According to DFT (LDA), the (1 1 1) surface of fluorite-type cobalt disilicide in Fm-3m (15.3 Å thin film) has a work function Φ of 5.25 eV. Measurements on CoSi2 (Fm-3m) find a work function of 4.4 eV (approximate mid-value of reported values).
According to PBE+D3(BJ), a 2D form of In2TeSe in R3m (3-layer) has a directionally averaged hole effective mass (harmonic mean) of 1.182 m_0.
At the DFT (LDA) level, red copper oxide in P42/nnm (with +0.8% equibiaxial strain applied parallel to (001)) shows a theoretical largest energy gap near the Fermi level of 0.439 eV and a theoretical electronic gap between occupied and empty levels of 0.439 eV. As measured, unstrained Cu2O (cuprite, Pn-3m) has a band gap of 2.17 eV.
At the DFT-PBE level, a zinc-on-silicon substitution (next to 2 Si, 4 Ti and 3 Zr) in ZrTiSi2 in P21/m ((100) biaxial strain ε∥ = +1% (ordered-cell indexing), 6.25% Zn) shows an electronic DOS in a window of about ±0.4 eV centered on the Fermi energy of 0.436 states/eV per atom.
According to DFT (r2SCAN), a sheet of WSTe has an a-axis length of 3.364 Å and a thickness t measured between outermost atomic centres of 3.362 Å.
According to revTPSS, HfZrTi2NbN5 in Imm2 (remark: doubtful: it includes the strain energy of another functional's geometry) has a ΔH_mix relative to HfTi3NbN5 (Imm2) and HfZr3NbN5 (Imm2) of 17.21 meV/atom.
At the DFT (r2SCAN) level, the (1 1 0) surface of antifluorite disodium selenide in Fm-3m (19.3 Å thin film) shows a theoretical band-gap energy of 2.53 eV.
At the HSE06@PBE level, the (0 0 1) surface of GeSiO4 in P21/c (7.0 Å thin film) shows a CBM depth below vacuum of 3.69 eV.